Calculated properties

HZO (HfZrO₄) (Pc), hydrogen interstitial, ordered phase of the alloy, lowest-energy point on the hopping path; HSE06 (remark: a rival form or path lies close; not checked against measurements); lowest of the three principal elastic dipole components, charge +1, Fermi level pinned to the VBM (positive = lattice dilation): -1.8 eV; middle principal elastic dipole moment at charge +1, Fermi level at VBM (sign convention: positive expands the crystal): 3.3 eV; most positive principal value of the elastic dipole tensor for charge state +1, Fermi level pinned at the VBM (positive for an expansive defect): 5.5 eV
theta-aluminium oxide, defect pair of the hydrogen interstitial and aluminum-site silicon, most stable configuration of each charge state; HSE06 (remark: not checked against measurements); P_min (q = 0), lowest principal value of the elastic dipole tensor P_ij (P > 0 for expansion): -4.4 eV; intermediate eigenvalue of the elastic dipole tensor in charge state 0 (positive for lattice expansion): 2.8 eV; P_1 in the 0 charge state (elastic dipole principal values ordered P_1 ≥ P_2 ≥ P_3, positive for dilatation of the crystal): 5.5 eV
wurtzite aluminum nitride (P6₃mc), defect pair of the hydrogen interstitial and aluminum-site magnesium, most stable configuration of each charge state; HSE06 (remark: not checked against measurements); P_min (q = 0), lowest principal value of the elastic dipole tensor P_ij (P > 0 for expansion): 6.7 eV; intermediate eigenvalue of the elastic dipole tensor in charge state 0 (positive for lattice expansion): 9.2 eV; P_1 in the 0 charge state (elastic dipole principal values ordered P_1 ≥ P_2 ≥ P_3, positive for dilatation of the crystal): 10.7 eV
B20 CoSi (P213), vacancy of Si; r2SCAN (remark: not checked against measurements); lowest principal value of the force dipole tensor (positive when it dilates the crystal): -0.4 eV; second-largest principal component of the elastic dipole tensor (positive if the defect expands the lattice): -0.4 eV; elastic dipole tensor, max. principal value (> 0 for expansion): 1.7 eV
diamond-cubic germanium (Fd3̄m), fluorine interstitial, most stable configuration of each charge state; r2SCAN; lowest of the three principal elastic dipole components, charge +1, Fermi level pinned to the VBM (positive = lattice dilation): 4.6 eV; middle principal elastic dipole moment at charge +1, Fermi level at VBM (sign convention: positive expands the crystal): 4.7 eV; most positive principal value of the elastic dipole tensor for charge state +1, Fermi level pinned at the VBM (positive for an expansive defect): 15.5 eV
cubic diamond (carbon), vacancy, most stable configuration of each charge state; DD-r2SCAN (remark: the spin is unsure); P_min (q = 0), lowest principal value of the elastic dipole tensor P_ij (P > 0 for expansion): -2.8 eV; intermediate eigenvalue of the elastic dipole tensor in charge state 0 (positive for lattice expansion): 5.7 eV; P_1 in the 0 charge state (elastic dipole principal values ordered P_1 ≥ P_2 ≥ P_3, positive for dilatation of the crystal): 5.7 eV
hcp titanium, substitutional iridium atom; r2SCAN (remark: the same calculation in PBEsol missed its lab check); lowest principal value of the force dipole tensor (positive when it dilates the crystal): -7.0 eV; second-largest principal component of the elastic dipole tensor (positive if the defect expands the lattice): -4.4 eV; elastic dipole tensor, max. principal value (> 0 for expansion): 1.0 eV
zinc-blende AlAs (F-43m), C on As's site next to interstitial H, in its lowest form at each charge; r2SCAN (remark: not checked against measurements); lowest of the three principal elastic dipole components, charge -2, Fermi level pinned to the VBM (positive = lattice dilation): -12.2 eV; middle principal elastic dipole moment at charge -2, Fermi level at VBM (sign convention: positive expands the crystal): -11.8 eV; most positive principal value of the elastic dipole tensor for charge state -2, Fermi level pinned at the VBM (positive for an expansive defect): -10.8 eV
hexagonal gallium(III) nitride, gallium-site lithium, most stable configuration of each charge state; HSE06 (remark: not checked against measurements); P_min (q = 0), lowest principal value of the elastic dipole tensor P_ij (P > 0 for expansion): 2.9 eV; intermediate eigenvalue of the elastic dipole tensor in charge state 0 (positive for lattice expansion): 3.8 eV; P_1 in the 0 charge state (elastic dipole principal values ordered P_1 ≥ P_2 ≥ P_3, positive for dilatation of the crystal): 6.9 eV
β-Ga2O3 (C2/m), Cl on O's site next to Li on Ga's site, in its lowest form at each charge; HSE06 (remark: the supercell may bias an open shell's anisotropy; not checked against measurements); P_min (q = 0), lowest principal value of the elastic dipole tensor P_ij (P > 0 for expansion): 9.2 eV; intermediate eigenvalue of the elastic dipole tensor in charge state 0 (positive for lattice expansion): 10.5 eV; P_1 in the 0 charge state (elastic dipole principal values ordered P_1 ≥ P_2 ≥ P_3, positive for dilatation of the crystal): 11.3 eV
low quartz (silicon dioxide), oxygen-site selenium, most stable configuration of each charge state; HSE06 (remark: not checked against measurements); P_min (q = 0), lowest principal value of the elastic dipole tensor P_ij (P > 0 for expansion): 1.7 eV; intermediate eigenvalue of the elastic dipole tensor in charge state 0 (positive for lattice expansion): 4.4 eV; P_1 in the 0 charge state (elastic dipole principal values ordered P_1 ≥ P_2 ≥ P_3, positive for dilatation of the crystal): 12.0 eV
diamond cubic Si (Fd-3m), interstitial F, in its lowest form at each charge; HSE06; lowest of the three principal elastic dipole components, charge +1, Fermi level pinned to the VBM (positive = lattice dilation): 4.2 eV; middle principal elastic dipole moment at charge +1, Fermi level at VBM (sign convention: positive expands the crystal): 4.2 eV; most positive principal value of the elastic dipole tensor for charge state +1, Fermi level pinned at the VBM (positive for an expansive defect): 16.8 eV
4H-silicon carbide, defect pair of the fluorine interstitial and carbon-site oxygen, most stable configuration of each charge state; r2SCAN (remark: not checked against measurements); P_min (q = 0), lowest principal value of the elastic dipole tensor P_ij (P > 0 for expansion): 7.1 eV; intermediate eigenvalue of the elastic dipole tensor in charge state 0 (positive for lattice expansion): 15.7 eV; P_1 in the 0 charge state (elastic dipole principal values ordered P_1 ≥ P_2 ≥ P_3, positive for dilatation of the crystal): 23.7 eV
Cu (Fm-3m), Mn on Cu's site next to a vacancy of Cu, in the lowest form on its migration path; PBEsol (remark: a rival form or path lies close; this method missed its lab check); lowest principal value of the force dipole tensor (positive when it dilates the crystal): -2.5 eV; second-largest principal component of the elastic dipole tensor (positive if the defect expands the lattice): -1.7 eV; elastic dipole tensor, max. principal value (> 0 for expansion): -1.1 eV
monoclinic HfO2 (P21/c), C on O's site next to interstitial H, in its lowest form at each charge; DD-r2SCAN (remark: not checked against measurements); lowest of the three principal elastic dipole components, charge +1, Fermi level pinned to the VBM (positive = lattice dilation): -1.0 eV; middle principal elastic dipole moment at charge +1, Fermi level at VBM (sign convention: positive expands the crystal): 5.7 eV; most positive principal value of the elastic dipole tensor for charge state +1, Fermi level pinned at the VBM (positive for an expansive defect): 9.6 eV
InGaZnO4 (P2/m), interstitial Co, with its cations ordered, in the lowest form on its migration path; PBEsol (remark: a rival form or path lies close; the supercell may bias an open shell's anisotropy; not checked against measurements); lowest of the three principal elastic dipole components, charge +2, Fermi level pinned to the VBM (positive = lattice dilation): 8.7 eV; middle principal elastic dipole moment at charge +2, Fermi level at VBM (sign convention: positive expands the crystal): 13.8 eV; most positive principal value of the elastic dipole tensor for charge state +2, Fermi level pinned at the VBM (positive for an expansive defect): 31.5 eV
rock-salt titanium mononitride, defect pair of a titanium vacancy and titanium-site tin, at the energy minimum of the migration path; RPBE (remark: a rival form or path lies close; not checked against measurements); lowest principal value of the force dipole tensor (positive when it dilates the crystal): 5.8 eV; second-largest principal component of the elastic dipole tensor (positive if the defect expands the lattice): 6.8 eV; elastic dipole tensor, max. principal value (> 0 for expansion): 7.6 eV
bixbyite indium sesquioxide, indium-site palladium, most stable configuration of each charge state; HSE06 (remark: not checked against measurements); lowest of the three principal elastic dipole components, charge +1, Fermi level pinned to the VBM (positive = lattice dilation): -7.7 eV; middle principal elastic dipole moment at charge +1, Fermi level at VBM (sign convention: positive expands the crystal): -7.7 eV; most positive principal value of the elastic dipole tensor for charge state +1, Fermi level pinned at the VBM (positive for an expansive defect): -5.9 eV
ZrSiO4 (I41/amd), interstitial Cu, in the lowest form on its migration path; PBEsol (remark: not checked against measurements); lowest of the three principal elastic dipole components, charge +1, Fermi level pinned to the VBM (positive = lattice dilation): 6.6 eV; middle principal elastic dipole moment at charge +1, Fermi level at VBM (sign convention: positive expands the crystal): 9.8 eV; most positive principal value of the elastic dipole tensor for charge state +1, Fermi level pinned at the VBM (positive for an expansive defect): 11.9 eV
hcp ruthenium metal, substitutional gallium atom; RPBE (remark: the same calculation in PBEsol missed its lab check); lowest principal value of the force dipole tensor (positive when it dilates the crystal): 1.3 eV; second-largest principal component of the elastic dipole tensor (positive if the defect expands the lattice): 1.3 eV; elastic dipole tensor, max. principal value (> 0 for expansion): 4.3 eV
Cu2O (Pn-3m), interstitial Sn, in the lowest form on its migration path; HSE06 (remark: a rival form or path lies close; not checked against measurements); lowest of the three principal elastic dipole components, charge +2, Fermi level pinned to the VBM (positive = lattice dilation): 15.6 eV; middle principal elastic dipole moment at charge +2, Fermi level at VBM (sign convention: positive expands the crystal): 15.9 eV; most positive principal value of the elastic dipole tensor for charge state +2, Fermi level pinned at the VBM (positive for an expansive defect): 19.6 eV
zinc-blende SiGe, defect pair of the fluorine interstitial and a germanium vacancy, atomically ordered alloy, global-minimum geometry for each charge state q; DD-r2SCAN (remark: not checked against measurements); lowest of the three principal elastic dipole components, charge -2, Fermi level pinned to the VBM (positive = lattice dilation): -7.2 eV; middle principal elastic dipole moment at charge -2, Fermi level at VBM (sign convention: positive expands the crystal): -0.6 eV; most positive principal value of the elastic dipole tensor for charge state -2, Fermi level pinned at the VBM (positive for an expansive defect): 3.9 eV
hafnon (hafnium orthosilicate), defect pair of the hydrogen interstitial and silicon-site boron, most stable configuration of each charge state; DD-r2SCAN (remark: the supercell may bias an open shell's anisotropy; not checked against measurements); lowest of the three principal elastic dipole components, charge +1, Fermi level pinned to the VBM (positive = lattice dilation): -10.6 eV; middle principal elastic dipole moment at charge +1, Fermi level at VBM (sign convention: positive expands the crystal): -10.0 eV; most positive principal value of the elastic dipole tensor for charge state +1, Fermi level pinned at the VBM (positive for an expansive defect): 3.3 eV
rhombohedral perovskite lanthanum aluminum oxide, boron interstitial, at the energy minimum of the migration path; HSE06 (remark: rough, as the host's stress is far from linear; a rival form or path lies close; depends on the cell's size; not checked against measurements); lowest of the three principal elastic dipole components, charge +3, Fermi level pinned to the VBM (positive = lattice dilation): 6.4 eV; middle principal elastic dipole moment at charge +3, Fermi level at VBM (sign convention: positive expands the crystal): 15.1 eV; most positive principal value of the elastic dipole tensor for charge state +3, Fermi level pinned at the VBM (positive for an expansive defect): 38.2 eV
hexagonal lanthanum(III) oxide (P3̄m1), lanthanum-site titanium, most stable configuration of each charge state; HSE06 (remark: the supercell may bias an open shell's anisotropy; not checked against measurements); lowest of the three principal elastic dipole components, charge +2, Fermi level pinned to the VBM (positive = lattice dilation): -5.2 eV; middle principal elastic dipole moment at charge +2, Fermi level at VBM (sign convention: positive expands the crystal): -3.4 eV; most positive principal value of the elastic dipole tensor for charge state +2, Fermi level pinned at the VBM (positive for an expansive defect): 5.5 eV
beta-silicon nitride, bromine interstitial, at the energy minimum of the migration path; r2SCAN (remark: not checked against measurements); lowest of the three principal elastic dipole components, charge +1, Fermi level pinned to the VBM (positive = lattice dilation): 3.3 eV; middle principal elastic dipole moment at charge +1, Fermi level at VBM (sign convention: positive expands the crystal): 10.6 eV; most positive principal value of the elastic dipole tensor for charge state +1, Fermi level pinned at the VBM (positive for an expansive defect): 19.9 eV
sinoite (disilicon dinitride oxide), defect pair of a silicon vacancy and antisite oxygen on the nitrogen sublattice, most stable configuration of each charge state; DD-r2SCAN (remark: the supercell may bias an open shell's anisotropy; not checked against measurements); P_min (q = 0), lowest principal value of the elastic dipole tensor P_ij (P > 0 for expansion): -33.2 eV; intermediate eigenvalue of the elastic dipole tensor in charge state 0 (positive for lattice expansion): -5.3 eV; P_1 in the 0 charge state (elastic dipole principal values ordered P_1 ≥ P_2 ≥ P_3, positive for dilatation of the crystal): 4.7 eV
fluorite-type cobalt disilicide (Fm3̄m), defect pair of a cobalt vacancy and cobalt-site zirconium, at the energy minimum of the migration path; PBEsol (remark: a rival form or path lies close; not checked against measurements); lowest principal value of the force dipole tensor (positive when it dilates the crystal): 2.2 eV; second-largest principal component of the elastic dipole tensor (positive if the defect expands the lattice): 19.3 eV; elastic dipole tensor, max. principal value (> 0 for expansion): 20.5 eV
bixbyite scandium(III) oxide, scandium-site magnesium, most stable configuration of each charge state; HSE06 (remark: not checked against measurements); lowest of the three principal elastic dipole components, charge -1, Fermi level pinned to the VBM (positive = lattice dilation): -1.3 eV; middle principal elastic dipole moment at charge -1, Fermi level at VBM (sign convention: positive expands the crystal): -1.3 eV; most positive principal value of the elastic dipole tensor for charge state -1, Fermi level pinned at the VBM (positive for an expansive defect): -0.1 eV
B1 zirconium mononitride, defect pair of a nitrogen vacancy and nitrogen-site phosphorus, at the energy minimum of the migration path; PBEsol (remark: not checked against measurements); lowest principal value of the force dipole tensor (positive when it dilates the crystal): 17.2 eV; second-largest principal component of the elastic dipole tensor (positive if the defect expands the lattice): 20.4 eV; elastic dipole tensor, max. principal value (> 0 for expansion): 20.4 eV
monoclinic zirconium oxide, zirconium-site manganese, most stable configuration of each charge state; HSE06 (remark: the supercell may bias an open shell's anisotropy; not checked against measurements); lowest of the three principal elastic dipole components, charge -2, Fermi level pinned to the VBM (positive = lattice dilation): -0.6 eV; middle principal elastic dipole moment at charge -2, Fermi level at VBM (sign convention: positive expands the crystal): 2.7 eV; most positive principal value of the elastic dipole tensor for charge state -2, Fermi level pinned at the VBM (positive for an expansive defect): 9.7 eV
L12 scandium trialuminide, aluminum-site iridium; r2SCAN (remark: not checked against measurements); lowest principal value of the force dipole tensor (positive when it dilates the crystal): -3.8 eV; second-largest principal component of the elastic dipole tensor (positive if the defect expands the lattice): -1.3 eV; elastic dipole tensor, max. principal value (> 0 for expansion): -1.3 eV